PBEsol on HSE06 geometries run on wurtzite GaN [P63mc], Mg–Zn defect pair (Mg_Ga–Zn_Ga), charge -1, spin 1/2, about C1 symmetry, nucleus: Ga with 4 N at 1.92 to 1.95 Å, 1.92 Å from the atom with the most spin, mean of 2 alike (remark: the isotropic part lacks core polarization) finished: Fermi contact term for ⁶⁹Ga = -55.5 MHz, dipolar hyperfine coupling T(⁶⁹Ga) (A∥ = A_iso + 2T) = -2.06 MHz